First-principles data

beta-ZrSi, uniaxial [001] strain of -3%, laterally clamped
functional: HSE06
density of states within about 0.2 eV of the Fermi level: 0.217 states/eV per atom
mean Fermi velocity: 6.088 10⁵ m/s
energy relative to the unstrained cell: 13.99 meV/atom
uniaxial stress, positive in tension: -8.851 GPa